Computed values

At the r2SCAN level, AuGaSiO5 (space group P1, triclinic) shows a maximum local magnetic moment of 0.08 μB, a Js of 0.00 T, an absolute spin polarisation at the Fermi level of 39 % and a ferromagnetic stabilization energy relative to the lowest competing magnetic order of 4 meV per magnetic atom.

According to r2SCAN+rVV10, K2NbSe3 (space group P63/mcm) (remark: the magnetic order is undecided) has a maximum local magnetic moment of 0.83 μB, a Js of 0.07 T, an absolute spin polarisation at the Fermi level of 100 % and a ferromagnetic stabilization energy relative to the lowest competing magnetic order of 7 meV per magnetic atom.

At the r2SCAN level, Ti2FeAl (space group F-43m) shows a maximum local magnetic moment of 2.32 μB, a Js of 0.20 T and an absolute spin polarisation at the Fermi level of 99 %.

According to r2SCAN, Fe6H (space group P4/nmm, tetragonal) has a maximum local magnetic moment of 2.79 μB, a Js of 2.52 T, an absolute spin polarisation at the Fermi level of 57 % and a ferromagnetic stabilization energy relative to the lowest competing magnetic order of 85 meV per magnetic atom.